DFT results

Co₇Y₂ [R3̄m, No. 166], (0001) face, outermost layer Y, subsurface 3 Co by r2SCAN → workfunction 2.42 eV
AgMg₁₁Sr [C2/m, No. 12], (0 1 0) face, outermost layer a half-occupied layer of Mg, subsurface SrMgAg by r2SCAN → workfunction 3.35 eV
AlIn₃Sc₄ [P4/mmm, No. 123], (1 0 4) face, outermost layer AlIn3Sc4, subsurface AlIn3Sc4 by r2SCAN → workfunction 4.01 eV
MgAgAs-type PtErSb, (3 1 1) face, outermost layer a half-occupied layer of Er, subsurface Sb by r2SCAN → workfunction 3.20 eV
HoLi₃Sb₂ [P3̄m1, No. 164], (011̄1) face, outermost layer Li, subsurface Li and Sb by r2SCAN → workfunction 2.26 eV
BiTi₂ [I4/mmm, No. 139], (1 0 1) face, outermost layer a half-occupied layer of Ti, subsurface Bi by r2SCAN → workfunction 4.22 eV
ZnPtPd [Pm, No. 6], (1 0 0) face, outermost layer a half-occupied layer of Pd, subsurface Zn and Pt by r2SCAN → workfunction 4.72 eV
ZnPt₂PdMg₂Sc₂ [P4̄m2, No. 115], (0 0 1) face, outermost layer ScMg, subsurface PdPt by r2SCAN → workfunction 3.40 eV